Simulation summary

C₁₂H₇Br₂N (space group P2₁) | r2SCAN+rVV10 | minimum H–N interatomic distance: 1.01 Å | minimum C–H interatomic distance: 1.08 Å | minimum C–N interatomic distance: 1.37 Å | minimum C–C interatomic distance: 1.38 Å | minimum C–Br interatomic distance: 1.91 Å
Ba2AlGe2 (space group C2/m) | r2SCAN | minimum Al–Ge interatomic distance: 2.44 Å | minimum Ba–Ge interatomic distance: 3.44 Å
Y₁₂Co₆Si (space group Im-3) | r2SCAN | minimum Co–Co interatomic distance: 2.15 Å | minimum Y–Co interatomic distance: 2.70 Å | minimum Y–Si interatomic distance: 3.44 Å
GdFe₄B (space group P6/mmm) | r2SCAN | minimum Fe–B interatomic distance: 2.11 Å | minimum Fe–Fe interatomic distance: 2.50 Å | minimum Gd–B interatomic distance: 2.94 Å | minimum Gd–Fe interatomic distance: 2.94 Å
LaMoAsO (space group P4/nmm) | r2SCAN | minimum La–O interatomic distance: 2.36 Å | minimum Mo–As interatomic distance: 2.60 Å
Rb₂PdMoS₄ (space group Fddd) | r2SCAN+rVV10 | minimum Mo–S interatomic distance: 2.24 Å | minimum Pd–S interatomic distance: 2.40 Å | minimum Rb–S interatomic distance: 3.34 Å
Rh3Ir7 (space group C2/m) | r2SCAN | minimum Ir–Ir interatomic distance: 2.69 Å | minimum Rh–Ir interatomic distance: 2.69 Å
ordered NiSn₀.₅Ge₀.₅ (space group Pbcm) | r2SCAN | minimum Ni–Ge interatomic distance: 2.39 Å | minimum Ni–Sn interatomic distance: 2.61 Å